{"formula": "amorphous 1:3:6 indium-gallium-zinc oxide", "case": "In atom (neighbours O at 2.07, 2.07, 2.12, 2.13 and 2.20 Å; nearest metal Zn at 3.18 Å; 5.12 Å from the defect) at an O vacancy (charge +1; the missing O was bonded to 2 Ga and 1 Zn; nearest metals Ga at 1.1 Å, Ga at 2.1 Å, Zn at 2.4 Å, Zn at 3.1 Å and Zn at 3.6 Å)", "xc": "LAK on r²SCAN geometries", "remark": "a learned potential made the glass; this form is never the stable one in HSE06", "net s spin on the atom (in its PAW sphere) [electrons]": 0.001, "net p spin on the atom (in its PAW sphere) [electrons]": 0.001, "net d spin on the atom (in its PAW sphere) [electrons]": 0.001}
{"formula": "clean (111) surface of copper", "case": "full inhibitor layer of 1,2,4-triazole (bound by triazole → C2H2N3* + ½ H2), supercell area 1.48 nm², surface density 5.4 molecules per nm²", "xc": "optB88-vdW//r²SCAN+rVV10", "remark": "r2SCAN+rVV10 missed its lab check on layers' densities and losses", "mean reaction energy per molecule [eV]": -0.74, "reaction energy of putting back the most weakly held molecule [eV]": -0.24}
{"formula": "H-covered Si(001)-2×1 with unrebonded SB steps", "case": "reaction Si3H8(g) + H* → Si2H5* + SiH4(g) (exchange with a surface group; the molecule's Si atom gives one of its own H atoms to the leaving group, and takes the surface's) at a surface Si atom at a step's edge, 4.73 nm² cell", "xc": "transition-state theory on HSE06-D3(BJ)//r²SCAN+rVV10", "remark": "not checked against measurements", "log10 of the rate constant of crossing the barrier in s⁻¹ (from the adsorbed state, 800 °C)": 4.9, "log10 of the rate constant of crossing the barrier in s⁻¹ (from the adsorbed state, 1000 °C)": 6.0}
{"formula": "OH-terminated amorphous SiO₂ (4.1 OH nm⁻²)", "case": "reaction Ru(tmm)(CO)3 → Ru(tmm)(CO)2* + CO (Ru(tmm)(CO)3 = tricarbonyl(trimethylenemethane)ruthenium) at a full inhibitor layer of butanoic acid (bound by nPrCOOH + OH* → C4H7O2* + H2O; 3.4 per nm²), A = 1.45 nm² per cell", "xc": "ωB97M-V//r²SCAN+rVV10", "remark": "not checked against measurements; one patch of a glass that a learned potential made; the separated products may be too high; the slab has a lower form", "reaction energy (from the separated reactants to the separated products) [eV]": 1.04}
{"formula": "gaseous dicarbonyl(cyclopentadienyl)cobalt (CoCp(CO)2)", "case": "C atom (bonded to H, 2 C and Co; one of 5 alike), in the isolated-molecule limit", "xc": "PBEsol ΔSCF on r²SCAN+rVV10 geometries", "core-level C 1s binding energy (from the vacuum level, calibrated to one measured line) [eV]": 291.00, "core-level C 1s binding-energy shift (relative to C bonded to 4 H in gaseous CH4) [eV]": 0.16}
{"formula": "Al(111) slab with a single B-for-Al substitution at 2.4 Å depth", "case": "off-site relaxation of B", "xc": "RPBE on rescaled rev-vdW-DF2 geometries", "remark": "the same calculation in rev-vdW-DF2 missed its lab check on pure metals; a whole plane shifted sideways, so it may depend on the slab's size; metastable, as a structure with a displaced host atom lies lower", "substitution energy (B taken from gaseous BH3 minus 3/2 H2, Al returned to solid Al) [eV]": 0.86, "segregation energy (from the like site 4.7 Å deep, negative if this site is favored) [eV]": -0.12}
{"formula": "gaseous AlEt2Cl", "case": "name: chlorodiethylaluminium", "xc": "ωB97X-D3(BJ)", "Al-C distance (center to ligand) [Å]": 1.946, "Al-Cl distance [Å]": 2.113, "C-Al-C angle [degrees]": 125, "C-Al-Cl angle [degrees]": 117}
{"formula": "the reaction SiN* → N* + Si* on Si-terminated CoSi2(111)", "xc": "rev-vdW-DF2", "remark": "this method missed its lab check; the surface itself rearranges", "activation barrier from the adsorbed reactant [eV]": 1.26}
{"formula": "silicon dangling bond with two Si neighbors and one O neighbor, near the interface between Si(001) and HfO₂", "case": "0.4 Å into the Si from interface 1, the upper (001) face of Si against HfO2, total charge 0, reaction: Si-H → bare Si + H on a nearby anion", "xc": "HISS + transition-state theory with a kT/h prefactor", "remark": "one path at one site in one model; the same calculation in HSE06 missed its lab check", "log10 of the zero-point-corrected forward rate per second (at 125 °C)": -10.9, "log10 of the zero-point-corrected forward rate per second (at 400 °C)": -0.9}
{"formula": "Al₂O₃ on (001)-oriented Si", "case": "O atom (bonded to 1 Si at 1.68 Å and 2 Al at 1.91 to 1.99 Å; 1.8 Å from the defect's centre; 1.2 Å into the amorphous Al2O3 from the interface) at an O vacancy (charge 0; 0.2 Å into the amorphous Al2O3 from the interface) in a stack", "xc": "r²SCAN ΔSCF on HSE06 geometries", "remark": "atoms' shifts narrowly missed their lab check; one small model of the interface; includes a wider rearrangement of the stack", "core-level O 1s binding-energy shift (relative to the same atom without the defect) [eV]": 0.90}
{"formula": "butanal adsorbed on Ru(0001), with a quarter layer of O in hcp hollows (2×2)", "case": "molecular adsorption, coverage 0.99 nm⁻²", "xc": "r²SCAN+rVV10", "net Bader charge on the adsorbate [e]": -0.48, "work function change on adsorption [eV]": -0.65}
{"formula": "AlCl₃* on W(110)", "xc": "optB88-vdW//rev-vdW-DF2", "remark": "the same calculation in rev-vdW-DF2 missed its lab check on binding energies; some starts fell apart, so it may be short-lived", "harmonic free energy of adsorption at 10 Pa (200 °C) [eV]": -1.19, "harmonic free energy of adsorption at 10 Pa (300 °C) [eV]": -0.95, "harmonic free energy of adsorption at 10 Pa (400 °C) [eV]": -0.70}